Computed values

Within r²SCAN+U+rVV10, Ca4VO5 in R-3m is found to have a ρ of 3.78 g/cc and an energy above the convex hull of competing phases of 24 meV per atom. the sodium palladium titanium chloride NaPdTiCl7 in P-1 (treated as non-magnetic) was studied in r²SCAN+U, where its ρ equals 2.35 g/cc. Y2TeSeS in R3m was studied in r²SCAN+rVV10, where its ρ equals 4.81 g/cc, its energy above the convex hull of competing phases equals 133 meV per atom and its cohesion energy equals 5.36 eV per atom. intermetallic NbCoGa8 in Pm-3m was studied in r2SCAN meta-GGA, where its ρ equals 6.32 g/cc, its energy above the convex hull of competing phases equals 71 meV per atom, its cohesion energy equals 3.53 eV per atom and its total DOS at the Fermi energy equals 0.21 per eV per atom. Within r2SCAN meta-GGA, the hafnium manganese arsenide HfMnAs in Pnma is found to have a ρ of 10.71 g/cc, a cohesion energy of 4.92 eV per atom and a total DOS at the Fermi energy of 0.56 per eV per atom. Within r2SCAN meta-GGA, FeRu3 in P63/mmc is found to have a ρ of 11.38 g/cc, an energy above the convex hull of competing phases of 102 meV per atom, a cohesion energy of 5.79 eV per atom and a total DOS at the Fermi energy of 0.71 per eV per atom. Within optB86b-vdW, Pt3Te2Se4 in P3m1 is found to have a ρ of 9.74 g/cc, an energy above the convex hull of competing phases of 15 meV per atom and a total DOS at the Fermi energy of 0.37 per eV per atom. Within r2SCAN meta-GGA, TaW in Pm-3m is found to have a ρ of 18.03 g/cc, a cohesion energy of 8.06 eV per atom and a total DOS at the Fermi energy of 0.78 per eV per atom. the magnesium iridium boride Mg2Ir6B in Fm-3m was studied in DFT (PBE), where its ρ equals 15.71 g/cc, its cohesion energy equals 6.19 eV per atom and its total DOS at the Fermi energy equals 0.79 per eV per atom. Within r²SCAN+rVV10, the lead tin sulfide PbSnS3 in Pnma is found to have a ρ of 5.96 g/cc, an energy above the convex hull of competing phases of -17 meV per atom and a cohesion energy of 3.76 eV per atom. In experiments on PbSnS3 (Pnma), the density is 6.01 g/cm³ (orthorhombic, calculated from X-ray cell). intermetallic ThRh in Pnma was studied in r2SCAN meta-GGA, where its ρ equals 11.96 g/cc, its energy above the convex hull of competing phases equals 28 meV per atom, its cohesion energy equals 6.66 eV per atom and its total DOS at the Fermi energy equals 0.65 per eV per atom. MgCN2 in I-42d was studied in r2SCAN meta-GGA, where its ρ equals 3.51 g/cc, its energy above the convex hull of competing phases equals 570 meV per atom and its cohesion energy equals 4.91 eV per atom.